| crystal | space group | system | method | remark | result |
|---|---|---|---|---|---|
| Au<sub>3</sub>Ag<sub>4</sub>Sn<sub>2</sub> | C2/m | - | r2SCAN meta-GGA | - | cell length a 9.604 Å; b-axis lattice constant 4.182 Å; c-axis length 8.970 Å |
| Sn4PtS9Se | Cm | Pb substituting for Sn (site 4 of 4), 12.5% Pb | HSE06+D3 | - | cell length a 22.27 Å; b-axis lattice constant 3.658 Å; c-axis length 8.750 Å; average distance from the dopant site to its 6 nearest neighbors 2.635 Å; volume change per atom 0.595 % |
| YPt<sub>3</sub>P | Pm | Se<sub>P</sub>, 1 in 6 | r2SCAN meta-GGA | - | cell length a 3.988 Å; b-axis lattice constant 3.990 Å; c-axis length 5.524 Å; average distance from the dopant site to its 5 nearest neighbors 2.498 Å; volume change per atom 1.319 % |
| Sr4Pd5Zn3 | P-6m2 | In substituting for Zn (site 2 of 2), 1 in 9 | r2SCAN meta-GGA | - | cell length a 4.438 Å; c-axis length 16.94 Å; average distance from the dopant site to its 3 nearest neighbors 2.657 Å; volume change per atom 1.251 % |
| Li | Immm | Hf substituting for Li, 1 in 48 | DFT (PBEsol) | - | cell length a 3.046 Å; b-axis lattice constant 3.028 Å; c-axis length 4.322 Å; average distance from the dopant site to its 12 nearest neighbors 3.034 Å; volume change per atom -1.300 % |
| CuAsF<sub>5</sub> | C2/c | S<sub>F</sub> (next to 1 As), 1 in 20 | r2SCAN+D3(BJ) | not the ground state | cell length a 6.991 Å; b-axis lattice constant 7.768 Å; c-axis length 7.160 Å; d<sub>avg</sub> (doped site to nearest atom) 2.253 Å; volume change per atom 3.186 % |
| UReB<sub>3</sub> | P6<sub>3</sub>/mmc | Zr<sub>U</sub>, 1 in 6 | r2SCAN meta-GGA | - | cell length a 5.053 Å; c-axis length 5.078 Å; average distance from the dopant site to its 12 nearest neighbors 2.638 Å; volume change per atom -0.697 % |
| Ga7BAs4Sb4 | P1 | - | r2SCAN meta-GGA | - | cell length a 4.106 Å; b-axis lattice constant 7.063 Å; c-axis length 14.23 Å |
| ordered Sc<sub>0.5</sub>Al<sub>0.5</sub>N | C2/m | C<sub>N</sub> (site 1 of 4), 1 in 16 | r2SCAN meta-GGA | - | cell length a 13.36 Å; b-axis lattice constant 3.043 Å; c-axis length 10.11 Å; average distance from the dopant site to its 6 nearest neighbors 2.161 Å; volume change per atom 0.899 % |
| Al4GaInSb6 | #1 | Si substituting for Al (SiAl) (site 3 of 4), site fraction 1/8 | r2SCAN meta-GGA | - | cell length a 4.414 Å; b-axis lattice constant 7.655 Å; c-axis length 11.63 Å; average distance from the dopant site to its 4 nearest neighbors 2.665 Å; volume change per atom 0.198 % |
| Bi<sub>2</sub>SSeI<sub>2</sub> | Pm | - | HSE06+D3 | - | cell length a 6.909 Å; b-axis lattice constant 4.200 Å; c-axis length 7.493 Å; density 5.987 g/cm^3; mean NN distance 2.871 Å; β (conventional cell) 93.12 deg |
| Ca<sub>3</sub>Ag<sub>8</sub>Ga | Cm | - | r2SCAN meta-GGA | - | cell length a 9.681 Å; b-axis lattice constant 5.589 Å; c-axis length 9.863 Å |
| ordered Cd<sub>0.6</sub>Hg<sub>0.4</sub>Te | Cm | - | r2SCAN meta-GGA | - | cell length a 15.38 Å; b-axis lattice constant 4.646 Å; c-axis length 11.37 Å |
| CoPtF6 | P-31c | - | r2SCAN meta-GGA | - | cell length a 4.885 Å; c-axis length 9.178 Å |
| ordered Hf<sub>0.5</sub>Zr<sub>0.5</sub>O<sub>2</sub> | Pc | - | DFT (PBEsol) | - | cell length a 5.048 Å; b-axis lattice constant 5.026 Å; c-axis length 5.231 Å; density 8.351 g/cm^3; mean NN distance 2.060 Å; β (conventional cell) 90.19 deg |
| johachidolite (CaAlB<sub>3</sub>O<sub>7</sub>) | - | Ge<sub>Al</sub>, 1 in 4 | HSE06 hybrid DFT | - | cell length a 7.957 Å; b-axis lattice constant 11.75 Å; c-axis length 4.425 Å; average distance from the dopant site to its 6 nearest neighbors 2.048 Å; volume change per atom 1.868 % |
| LaPt<sub>3</sub>Al<sub>2</sub> | P6/mmm | Sn<sub>Al</sub>, 1 in 12 | r2SCAN meta-GGA | - | cell length a 5.650 Å; c-axis length 3.991 Å; average distance from the dopant site to its 6 nearest neighbors 2.684 Å; volume change per atom 1.345 % |
| Cd3HgZn2S6 | P3m1 | Te substituting for S (site 5 of 6), 1 in 18 | r2SCAN meta-GGA | - | cell length a 4.063 Å; c-axis length 20.07 Å; average distance from the dopant site to its 4 nearest neighbors 2.677 Å; volume change per atom 1.990 % |
| CsLiHgSe<sub>2</sub> | I-4m2 | Zn<sub>Li</sub>, 1 in 5 | r2SCAN meta-GGA | - | cell length a 4.477 Å; c-axis length 14.78 Å; average distance from the dopant site to its 4 nearest neighbors 2.538 Å; volume change per atom 2.794 % |
| KUO3 | Pm-3m | Ti substituting for U, 1 in 7 | DFT (PBEsol) | - | cell length a 4.217 Å; average distance from the dopant site to its 6 nearest neighbors 2.009 Å; volume change per atom -4.679 % |
| ScRu<sub>2</sub>CoGa<sub>4</sub> | R-3m | Fe<sub>Co</sub>, 1 in 4 | r2SCAN meta-GGA | - | cell length a 4.251 Å; c-axis length 21.59 Å; average distance from the dopant site to its 8 nearest neighbors 2.521 Å; volume change per atom -0.079 % |
| CsCl-type CoGa | - | Ca<sub>Ga</sub>, 6.25% Ca | r2SCAN meta-GGA | - | cell length a 2.869 Å; average distance from the dopant site to its 8 nearest neighbors 2.600 Å; volume change per atom 2.667 % |
| NbPtSi<sub>2</sub> | P4/nmm | - | r2SCAN meta-GGA | - | cell length a 3.706 Å; c-axis length 8.903 Å; density 9.345 g/cm^3; mean NN distance 2.578 Å; mean nearest-neighbour (NN) distance of platinum for a coordination number of 8 2.562 Å |
| hexagonal magnesium boron nitride | - | Nb<sub>Mg</sub> (3-fold site), 1 in 24 | r2SCAN meta-GGA | - | cell length a 3.571 Å; c-axis length 15.74 Å; average distance from the dopant site to its 3 nearest neighbors 2.086 Å; volume change per atom 0.387 % |